Simulation summary

compound  case  functional  remark  result
OH-terminated amorphous SiO₂ (4.1 OH nm⁻²)  reaction C8H11O2Si* + H2 → C8H12O2Si + H* at a full inhibitor layer of trimethoxy(phenyl)silane (bound by SiPh(OMe)3 + H* → SiC8H11O2* + CH4O; 2.1 per nm²), in-plane cell area 1.45 nm², pressure of the gas 10 Pa  transition-state theory on rev-vdW-DF2//r2SCAN+rVV10  r2SCAN+rVV10 missed its lab check on layers' densities and losses; one patch of a glass that a learned potential made; the slab has a lower form  Arrhenius activation energy of the reaction from the adsorbed state (250 °C) 2.50 eV; log10 of the rate constant of the reaction from the adsorbed state in s⁻¹ (250 °C) -15.0; log10 of the reverse rate constant in s⁻¹ (250 °C) -0.1; log10 of the reaction probability per collision (250 °C) -27.4
a-Si₃N₄ slab terminated by NH₂ (4.3 nm⁻²) and NH (4.3 nm⁻²)  reaction N-H* + MoO2Cl2 → N-MoO2Cl* + HCl at a full inhibitor layer of CF3C2H4SH (bound by CF3C2H4SH + NH2* → C3H4SF3* + NH3; 3.4 per nm²), less one molecule per cell,, in-plane cell area 1.16 nm², pressure of the gas 10 Pa  transition-state theory on rev-vdW-DF2//r2SCAN+rVV10  not checked against measurements; a lower path may exist; its edge-sharing tetrahedra may be unusually reactive; one patch of a glass that a learned potential made; the reference layer relaxed to a lower form; the slab has a lower form; with estimated vibrations  Arrhenius activation energy of the reaction from the adsorbed state (400 °C) 0.97 eV; log10 of the rate constant of the reaction from the adsorbed state in s⁻¹ (400 °C) 6.0; log10 of the reverse rate constant in s⁻¹ (400 °C) 11.6; log10 of the reaction probability per collision (400 °C) -7.2
pristine W(110)  reaction [C2H5O]* + HfCp2Me2 → Me* + [C2H5O]Hf(C5H5)2Me (HfCp2Me2 = bis(cyclopentadienyl)dimethylhafnium) at a full inhibitor layer of ethanol (bound by EtOH → C2H5O* + ½ H2; 6.7 per nm²), in-plane cell area 1.48 nm², pressure of the gas 10 Pa  transition-state theory on optB88-vdW//r2SCAN+rVV10  not checked against measurements; a higher saddle may lie on the way; an inhibitor lifts off the surface, over an unknown barrier; from a constrained structure, not a true saddle; includes a rearrangement of the surface; the top may be a constrained point on the way into the layer; with estimated vibrations  Arrhenius activation energy of the reaction from the adsorbed state (250 °C) 2.22 eV; log10 of the rate constant of the reaction from the adsorbed state in s⁻¹ (250 °C) -11.4; log10 of the reverse rate constant in s⁻¹ (250 °C) -5.7; log10 of the reaction probability per collision (250 °C) -22.8
amorphous Al2O3 with 7.2 OH per nm²  reaction O-H* + MoO2Cl2 → O-MoO2Cl* + HCl at a full inhibitor layer of tris(dimethylamino)(methyl)silane (bound by SiMe(NMe2)3 + H* → SiC5H15N2* + C2H7N; 1.8 per nm²), 1.11 nm² cell, gas at 10 Pa  transition-state theory on HSE06-D3(BJ)//r2SCAN+rVV10  not checked against measurements; one patch of a glass that a learned potential made; other bonds change too; the slab has a lower form; with estimated vibrations  Arrhenius activation energy of the reaction from the adsorbed state (400 °C) 1.14 eV; log10 of the rate constant of the reaction from the adsorbed state in s⁻¹ (400 °C) 4.7; log10 of the reverse rate constant in s⁻¹ (400 °C) 9.8; log10 of the reaction probability per collision (400 °C) -4.2